With PBEsol+SOC, we obtain for cubic IrRuMnGe(1 1 0) (space group F-43m, no. 216) (4.2 Å film) a work function Φ of 4.68 eV.

With HISS, we obtain for orthorhombic GaFe2Mn(0 1 0) (space group Immm, no. 71) (4.0 Å film) a work function Φ of 4.30 eV.

Calculations on a sheet of AsP5 with DFT-HSE06 (remark: doubtful) yield a conduction band minimum below the vacuum level of 3.89 eV.

Calculations on zirconium at the tantalum position (3-fold site) in hexagonal NbTa2N3 (space group P-6, no. 174) (1 in 12) with PET-OMat-S (machine-learned potential) yield a ΔE_sub of -0.64 eV.

Calculations on tetragonal RuNb2Si2(1 0 0) (space group P4/mbm, no. 127) (12.1 Å film) with r²SCAN+rVV10 yield a work function Φ of 4.41 eV.

With r²SCAN+SOC, we obtain for orthorhombic Al3Ga4ZnCa2 (space group C222, no. 21) an electronic density of states near the Fermi level (within about 0.4 eV) of 0.205 states/eV per atom.

With DFT-PBEsol, we obtain for tetragonal Co4ZrGe6 (space group I-42m, no. 121) an elastic stiffness coefficient c33 of 275.0 GPa, an elastic stiffness coefficient c44 of 72.65 GPa, a Poisson's ratio from the Hill-averaged bulk and shear moduli of 0.326, a longitudinal wave velocity of the polycrystalline aggregate of 5.469 km s⁻¹, a polycrystalline shear wave velocity of 2.776 km s⁻¹ and an elastic-constant Debye temperature TD of 379.9 K.

With DFT (LDA), we obtain for monoclinic BaLi2SiSTe2Se (space group Cm, no. 8) a volume of 25.3 A^3/atom.

With DFT (LDA), we obtain for orthorhombic Sn2HfSiO8(0 1 0) (space group Immm, no. 71) (9.8 Å film) (remark: doubtful: it includes the strain energy of another functional's geometry) a specific surface energy of 1.22 J/m².

Calculations on Sn substituting for Nb in WC-type NbN (space group P-6m2) (1 in 18) with r²SCAN+SOC (remark: doubtful: it includes the strain energy of another functional's geometry) yield a ΔE_sub of 5.44 eV.

With DFT-r2SCAN, we obtain for tetragonal Mn3B2(1 0 1) (space group P4/mbm, no. 127) (3.8 Å film) a net spin moment of 1.48 Bohr magnetons per atom.

With DFT-PBEsol, we obtain for monoclinic ZnRb2AsH (space group P2_1/m, no. 11) a GH of 10.60 GPa, a Young's modulus (Voigt–Reuss–Hill average) of 26.93 GPa, a Poisson's ratio from the Hill-averaged bulk and shear moduli of 0.270, a longitudinal wave velocity of the polycrystalline aggregate of 3.000 km s⁻¹ and a polycrystalline shear wave velocity of 1.683 km s⁻¹.